First-principles data

compound & space group & case & theory & remark & result \\
\hline
CrB-type niobium monoboride & Cmcm, #63 & - & GGA-PBEsol & without LO-TO splitting & top zone-centre optical mode 618 1/cm \\
Pb4Se2STe & Pm & - & GGA-PBEsol & - & softest optical mode frequency at q = 0 (negative if unstable) -25.32 1/cm \\
RhBiI$_6$ & C2, #5 & - & r²SCAN+D3(BJ) & - & calculated band gap E$_g$ 1.24 eV \\
Ba3NiO4 & R-3c & - & SOGGA & - & V/N 17.6 Å³ per atom \\
ordered Mg$_{0.25}$Zn$_{0.75}$Te$_{0.25}$S$_{0.5}$Se$_{0.25}$ & Amm2, #38 & - & optB88-vdW & - & harmonic mean of the directional hole effective masses 0.387 mₑ; formation energy referenced to the Amm2 phases of MgZn$_3$S$_3$Se and MgZn$_3$Te$_3$Se 57.00 meV/atom \\
ordered CaMg$_{0.5}$Zn$_{1.5}$ & R$\bar{3}$m, #166 & - & vdW-DF3-opt1 & - & V/N 20.7 Å³ per atom \\
BaNaSF & P4/nmm, #129 & +3.6% uniaxial strain along [001], other dimensions held & r2SCAN meta-GGA & - & average nearest-neighbor distance 2.729 Å; shortest Ba–X distance (X in the first shell) 2.662 Å; first-shell Ba bond distance (max.) 2.662 Å \\
Nb$_3$CN$_2$ & I4/mmm, #139 & - & r2SCAN meta-GGA & - & V/N 11.0 Å³ per atom \\